Simulation summary

Calculations on an O atom (bonded to 1 In and 2 Ga; 3.45 Å from the defect) at an O vacancy (charge 0; the missing O was bonded to 3 In and 1 Zn; nearest metals Zn at 1.6 Å, In at 2.0 Å, In at 2.3 Å, In at 2.5 Å and Zn at 3.0 Å) in amorphous InGaZnO4 (a-InGaZnO4) with r²SCAN (remark: not checked against measurements; a learned potential made the glass; with the core hole its sign may differ) yield an initial-state O 1s binding-energy shift (relative to its element's mean in the defect-free film) of -0.28 eV and an initial-state O 1s binding-energy shift (relative to the same atom without the defect) of 0.00 eV.